DFT results

| Formula | System | Theory | Remark | Result |
|---|---|---|---|---|
| W(110) (clean surface) | reaction [C2H5O]* + Mo(NtBu)2(NMe2)2 → NMe2* + [C2H5O]Mo(NtBu)2(NMe2) (Mo(NtBu)2(NMe2)2 = bis(tert-butylimido)bis(dimethylamido)molybdenum) at a full inhibitor layer of ethanol (bound by EtOH → C2H5O* + ½ H2; 6.7 per nm²), 1.48 nm² slab cell, gas phase at 10 Pa | transition-state theory on rev-vdW-DF2//r²SCAN+rVV10 | not checked against measurements; a higher saddle may lie on the way; an inhibitor lifts off the surface, over an unknown barrier; from a constrained structure, not a true saddle; the separated products may be too high; with estimated vibrations | log₁₀ of the net reaction rate per surface site (s⁻¹) at 150 °C, side reactions ignored -31.9; log₁₀ of the net reaction rate per surface site (s⁻¹) at 250 °C, side reactions ignored -27.1; log₁₀ of the net reaction rate per surface site (s⁻¹) at 350 °C, side reactions ignored -23.7 |
| a-HfO2 with an OH site density of 6.7 sites/nm² | reaction [C4H10N]* + Hf(NMe2)4 → NMe2* + [C4H10N]Hf(NMe2)3 (Hf(NMe2)4 = tetrakis(dimethylamido)hafnium) at a full inhibitor layer of butylamine (bound by BuNH2 + OH* → C4H10N* + H2O; 4.2 per nm²), less one molecule per cell,, 1.19 nm² slab cell, gas phase at 10 Pa | transition-state theory on optB88-vdW//r²SCAN+rVV10 | not checked against measurements; from a constrained structure, not a true saddle; in the adsorbed product the ligand only bridges to the surface; one patch of a glass that a learned potential made; the constraint may raise the top; the products lie above the transition state; with estimated vibrations | log₁₀ of the net reaction rate per surface site (s⁻¹) at 150 °C, side reactions ignored -6.9; log₁₀ of the net reaction rate per surface site (s⁻¹) at 250 °C, side reactions ignored -7.0; log₁₀ of the net reaction rate per surface site (s⁻¹) at 350 °C, side reactions ignored -7.1 |
| Ru(0001) (clean surface) | reaction Ru(dmbd)(CO)3 → Ru(dmbd)(CO)2* + CO* (Ru(dmbd)(CO)3 = tricarbonyl(2,3-dimethylbutadiene)ruthenium) at a full inhibitor layer of butanal (bound by butanal → C4H7O* + ½ H2; 3.8 per nm²), less one molecule per cell,, 1.57 nm² slab cell, gas phase at 10 Pa | transition-state theory on r²SCAN+rVV10 | not checked against measurements; a higher saddle may lie on the way; an unconfirmed saddle; the inhibitors move aside, over an unknown barrier; the rate leaves out the wait in a deeper state, so may be far too fast; with estimated vibrations | log₁₀ of the net reaction rate per surface site (s⁻¹) at 150 °C, side reactions ignored 4.2; log₁₀ of the net reaction rate per surface site (s⁻¹) at 250 °C, side reactions ignored 4.1; log₁₀ of the net reaction rate per surface site (s⁻¹) at 350 °C, side reactions ignored 4.1 |
| a-SiO2 with an OH site density of 4.1 sites/nm² | reaction O-H* + Hf(NMe2)4 → O-Hf(NMe2)3* + HNMe2 (Hf(NMe2)4 = tetrakis(dimethylamido)hafnium) at a full inhibitor layer of methanesulfonic acid (bound by MeSO3H + OH* → CH3SO3* + H2O; 3.4 per nm²), less one molecule per cell,, 1.45 nm² slab cell, gas phase at 10 Pa | transition-state theory on HSE06-D3(BJ)//r²SCAN+rVV10 | not checked against measurements; an unconfirmed saddle; one patch of a glass that a learned potential made; the slab has a lower form; with estimated vibrations | log₁₀ of the net reaction rate per surface site (s⁻¹) at 150 °C, side reactions ignored 1.4; log₁₀ of the net reaction rate per surface site (s⁻¹) at 250 °C, side reactions ignored 0.0; log₁₀ of the net reaction rate per surface site (s⁻¹) at 350 °C, side reactions ignored -0.9 |
| m-ZrO2(-111) hydroxylated with 4.5 bridging OH nm⁻² | reaction O-H* + HfCl4 → O-HfCl3* + HCl at a full inhibitor layer of butanal (bound by butanal + H* → C4H9O*; 3.0 per nm²), 1.33 nm² slab cell, gas phase at 10 Pa | transition-state theory on HSE06-D3(BJ)//r²SCAN+rVV10 | not checked against measurements; a lower path may exist; from a constrained structure, not a true saddle; other bonds change too; the top may be a constrained point on the way into the layer; with estimated vibrations | log₁₀ of the net reaction rate per surface site (s⁻¹) at 150 °C, side reactions ignored -4.4; log₁₀ of the net reaction rate per surface site (s⁻¹) at 250 °C, side reactions ignored -1.0; log₁₀ of the net reaction rate per surface site (s⁻¹) at 350 °C, side reactions ignored 1.0 |
| amorphous Si3N4 with surface densities of 4.3 NH2 and 4.3 NH per nm² | reaction N-H* + Ru(EtCp)2 → N-Ru(EtCp)* + EtCpH (Ru(EtCp)2 = bis(ethylcyclopentadienyl)ruthenium) at a full inhibitor layer of butanal (bound by butanal → C4H8O*; 0.9 per nm²), 1.16 nm² slab cell, gas phase at 10 Pa | transition-state theory on ωB97M-V//r²SCAN+rVV10 | not checked against measurements; its edge-sharing tetrahedra may be unusually reactive; one patch of a glass that a learned potential made; the slab has a lower form; with estimated vibrations | log₁₀ of the net reaction rate per surface site (s⁻¹) at 150 °C, side reactions ignored -22.7; log₁₀ of the net reaction rate per surface site (s⁻¹) at 250 °C, side reactions ignored -18.6; log₁₀ of the net reaction rate per surface site (s⁻¹) at 350 °C, side reactions ignored -15.8 |
| Co(0001) (clean surface) | reaction [C5H14NSi]* + CoCp2 → C5H5* + [C5H14NSi]Co(C5H5)* (CoCp2 = bis(cyclopentadienyl)cobalt) at a full inhibitor layer of (dimethylamino)trimethylsilane (bound by SiMe3(NMe2) → SiC5H14N* + ½ H2; 2.0 per nm²), 1.47 nm² slab cell, gas phase at 10 Pa | transition-state theory on rev-vdW-DF2//r²SCAN+rVV10 | not checked against measurements; from a constrained structure, not a true saddle; its electronic state is in doubt; the final products' energy is unknown; with estimated vibrations | log₁₀ of the net reaction rate per surface site (s⁻¹) at 150 °C, side reactions ignored -26.2; log₁₀ of the net reaction rate per surface site (s⁻¹) at 250 °C, side reactions ignored -21.4; log₁₀ of the net reaction rate per surface site (s⁻¹) at 350 °C, side reactions ignored -18.2 |
| bare TiN(100) | reaction Mo(MeCp)(CO)2(NO) → O* + C8H7MoNO2* (Mo(MeCp)(CO)2(NO) = dicarbonyl(methylcyclopentadienyl)(nitrosyl)molybdenum) at a full inhibitor layer of butanethiol (bound by BuSH → C4H9S* + ½ H2; 5.6 per nm²), 1.78 nm² cell, gas at 10 Pa | transition-state theory on optB88-vdW//r²SCAN+rVV10 | not checked against measurements; a structure isn't fully relaxed; from a constrained structure, not a true saddle; the final products' energy is unknown; the inhibitors move aside, over an unknown barrier; the reference layer relaxed to a lower form; the top may be a constrained point on the way into the layer; with estimated vibrations | log₁₀ of the net reaction rate per surface site (s⁻¹) at 150 °C, side reactions ignored -69.0; log₁₀ of the net reaction rate per surface site (s⁻¹) at 250 °C, side reactions ignored -56.5; log₁₀ of the net reaction rate per surface site (s⁻¹) at 350 °C, side reactions ignored -48.0 |
| a-TiO2 with an OH site density of 4.1 sites/nm² | reaction butanal → butanal* (bound by its C and its O), 1.46 nm² slab cell, gas phase at 10 Pa | transition-state theory on r²SCAN+rVV10 | this method missed its lab check on sticking probabilities; one patch of a glass that a learned potential made; the product can fall back, so it assumes a further step that takes 1 s; with estimated vibrations | log₁₀ of the net reaction rate per surface site (s⁻¹) at 150 °C, side reactions ignored -6.0; log₁₀ of the net reaction rate per surface site (s⁻¹) at 250 °C, side reactions ignored -7.4; log₁₀ of the net reaction rate per surface site (s⁻¹) at 350 °C, side reactions ignored -8.5; log₁₀ of the net reaction rate per surface site (s⁻¹) at 450 °C, side reactions ignored -9.3 |
| Cu(111) (clean surface) | reaction Hf(NMe2)4 → Hf(NMe2)3* + NMe2* (Hf(NMe2)4 = tetrakis(dimethylamido)hafnium) at a full inhibitor layer of diethyl sulfide (bound by Et2S → C4H9S* + ½ H2; 2.7 per nm²), 1.48 nm² slab cell, gas phase at 10 Pa | transition-state theory on optB88-vdW//r²SCAN+rVV10 | not checked against measurements; a product has no bond to the surface, and might desorb; from a constrained structure, not a true saddle; the inhibitors move aside, over an unknown barrier; the product can fall back, so it assumes a further step that takes 1 s; with estimated vibrations | log₁₀ of the net reaction rate per surface site (s⁻¹) at 150 °C, side reactions ignored -20.8; log₁₀ of the net reaction rate per surface site (s⁻¹) at 250 °C, side reactions ignored -20.4; log₁₀ of the net reaction rate per surface site (s⁻¹) at 350 °C, side reactions ignored -20.1 |
| disordered RuO2 layer on Ru(0001), with 3.8 OH per nm² (a model of ruthenium's native oxide) | reaction Hf(NMe2)4 → C8H23HfN4* + H* (by C-H scission; Hf(NMe2)4 = tetrakis(dimethylamido)hafnium), 1.57 nm² cell, gas at 10 Pa | transition-state theory on r²SCAN+rVV10 | this method missed its lab check on sticking probabilities; a structure isn't fully relaxed; includes a change of the surface's moments; includes a rearrangement of the surface; one patch of a glass that a learned potential made; other bonds change too; the product can fall back, so it assumes a further step that takes 1 s; with estimated vibrations | log₁₀ of the net reaction rate per surface site (s⁻¹) at 150 °C, side reactions ignored -2.6; log₁₀ of the net reaction rate per surface site (s⁻¹) at 250 °C, side reactions ignored -2.0; log₁₀ of the net reaction rate per surface site (s⁻¹) at 350 °C, side reactions ignored -1.6; log₁₀ of the net reaction rate per surface site (s⁻¹) at 450 °C, side reactions ignored -1.4 |
| amorphous MoO3 with 4.1 OH/nm² (model of the native oxide on Mo) | reaction butanal → C4H7O* + H* (as an enolate), 1.46 nm² slab cell, gas phase at 10 Pa | transition-state theory on rev-vdW-DF2//r²SCAN+rVV10 | this method missed its lab check on sticking probabilities; a by-product's leaving isn't counted; one patch of a glass that a learned potential made; the product can fall back, so it assumes a further step that takes 1 s; with estimated vibrations | log₁₀ of the net reaction rate per surface site (s⁻¹) at 150 °C, side reactions ignored -9.9; log₁₀ of the net reaction rate per surface site (s⁻¹) at 250 °C, side reactions ignored -10.8; log₁₀ of the net reaction rate per surface site (s⁻¹) at 350 °C, side reactions ignored -11.4; log₁₀ of the net reaction rate per surface site (s⁻¹) at 450 °C, side reactions ignored -11.9 |
| Mo(110) (clean surface) | reaction MoO2Cl2 → MoO2Cl* + Cl* at a full inhibitor layer of butanoic acid (bound by nPrCOOH → C4H7O* + O* + ½ H2; 3.9 per nm²), 1.54 nm² slab cell, gas phase at 10 Pa | transition-state theory on r²SCAN+rVV10 | not checked against measurements; a lower path may exist; from a constrained structure, not a true saddle; the inhibitors move aside, over an unknown barrier; the product can fall back, so it assumes a further step that takes 1 s; the top may be a constrained point on the way into the layer; with estimated vibrations | log₁₀ of the net reaction rate per surface site (s⁻¹) at 250 °C, side reactions ignored -1.0; log₁₀ of the net reaction rate per surface site (s⁻¹) at 400 °C, side reactions ignored -4.0; log₁₀ of the net reaction rate per surface site (s⁻¹) at 550 °C, side reactions ignored -5.8 |
| a-Al2O3 with an OH site density of 7.2 sites/nm² | reaction [C6H5S]* + MoCl5 → Cl* + [C6H5S]MoCl4 at a full inhibitor layer of benzenethiol (bound by PhSH + OH* → C6H5S* + H2O; 2.7 per nm²), 1.11 nm² slab cell, gas phase at 10 Pa | transition-state theory on rev-vdW-DF2//r²SCAN+rVV10 | not checked against measurements; a higher saddle may lie on the way; a lower path may exist; from a constrained structure, not a true saddle; in the adsorbed product the ligand only bridges to the surface; one patch of a glass that a learned potential made; the slab has a lower form; the top may be a constrained point on the way into the layer; with estimated vibrations | log₁₀ of the net reaction rate per surface site (s⁻¹) at 250 °C, side reactions ignored 2.8; log₁₀ of the net reaction rate per surface site (s⁻¹) at 400 °C, side reactions ignored 2.1; log₁₀ of the net reaction rate per surface site (s⁻¹) at 550 °C, side reactions ignored 1.6 |
| AlN(0001), with NH2 on three in four of the top Al atoms and NH3 on the rest | reaction Ru(dmbd)(CO)3 → Ru(dmbd)(CO)2* + CO (Ru(dmbd)(CO)3 = tricarbonyl(2,3-dimethylbutadiene)ruthenium), 1.00 nm² cell, gas at 10 Pa | transition-state theory on ωB97M-V//r²SCAN+rVV10 | r2SCAN+rVV10 missed its lab check on sticking probabilities; a lower path may exist; the polar slab has an unscreened field; the saddle may be that of another motion | log₁₀ of the net reaction rate per surface site (s⁻¹) at 150 °C, side reactions ignored -12.5; log₁₀ of the net reaction rate per surface site (s⁻¹) at 250 °C, side reactions ignored -10.1; log₁₀ of the net reaction rate per surface site (s⁻¹) at 350 °C, side reactions ignored -8.4; log₁₀ of the net reaction rate per surface site (s⁻¹) at 450 °C, side reactions ignored -7.2 |
| amorphous InGaZnO4 with 6.9 OH per nm² | reaction [C6H5N]H* + Hf(NMe2)4 → [C6H5N]Hf(NMe2)3* + HNMe2 (Hf(NMe2)4 = tetrakis(dimethylamido)hafnium) at a full inhibitor layer of aniline (bound by aniline + OH* → C6H6N* + H2O; 4.3 per nm²), 1.16 nm² cell, gas at 10 Pa | transition-state theory on HSE06-D3(BJ)//r²SCAN+rVV10 | not checked against measurements; a higher saddle may lie on the way; from a constrained structure, not a true saddle; one patch of a glass that a learned potential made; the slab has a lower form; with estimated vibrations | log₁₀ of the net reaction rate per surface site (s⁻¹) at 150 °C, side reactions ignored -37.0; log₁₀ of the net reaction rate per surface site (s⁻¹) at 250 °C, side reactions ignored -31.1; log₁₀ of the net reaction rate per surface site (s⁻¹) at 350 °C, side reactions ignored -27.0 |
| amorphous Si2N2O (1.7 NH2/nm², 3.4 OH/nm², 3.4 NH/nm²) | reaction O-H* + SiH3Cl → O-SiH3* + HCl, 1.18 nm² slab cell, gas phase at 10 Pa | transition-state theory on HSE06-D3(BJ)//r²SCAN+rVV10 | r2SCAN+rVV10 missed its lab check on sticking probabilities; its edge-sharing tetrahedra may be unusually reactive; one patch of a glass that a learned potential made; the slab has a lower form; with estimated vibrations | log₁₀ of the net reaction rate per surface site (s⁻¹) at 150 °C, side reactions ignored -2.2; log₁₀ of the net reaction rate per surface site (s⁻¹) at 250 °C, side reactions ignored -1.7; log₁₀ of the net reaction rate per surface site (s⁻¹) at 350 °C, side reactions ignored -1.4; log₁₀ of the net reaction rate per surface site (s⁻¹) at 450 °C, side reactions ignored -1.1 |
| clean C54-TiSi2(001) | reaction MoO2Cl2 → MoO2Cl* + Cl* at a full inhibitor layer of trimethoxy(propyl)silane (bound by Si(nPr)(OMe)3 → SiC5H13O2* + CH3O*; 1.3 per nm²), less one molecule per cell,, 1.57 nm² slab cell, gas phase at 10 Pa | transition-state theory on optB88-vdW//r²SCAN+rVV10 | not checked against measurements; an upper limit; other bonds change too; the inhibitors move aside, over an unknown barrier; the slab has a lower form; with estimated vibrations | log₁₀ of the net reaction rate per surface site (s⁻¹) at 250 °C, side reactions ignored 4.2; log₁₀ of the net reaction rate per surface site (s⁻¹) at 400 °C, side reactions ignored 4.2; log₁₀ of the net reaction rate per surface site (s⁻¹) at 550 °C, side reactions ignored 4.1 |
| Si(100)-2×1:H, with a single H on every dimer atom | reaction Ge2H6 → GeH2(GeH3)* + H* (opening one of the surface's Si-Si bonds), 1.18 nm² slab cell, gas phase at 10 Pa | transition-state theory on optB88-vdW//r²SCAN+rVV10 | r2SCAN+rVV10 missed its lab check on sticking probabilities | log₁₀ of the net reaction rate per surface site (s⁻¹) at 150 °C, side reactions ignored -19.3; log₁₀ of the net reaction rate per surface site (s⁻¹) at 250 °C, side reactions ignored -15.4; log₁₀ of the net reaction rate per surface site (s⁻¹) at 350 °C, side reactions ignored -12.8; log₁₀ of the net reaction rate per surface site (s⁻¹) at 450 °C, side reactions ignored -10.8 |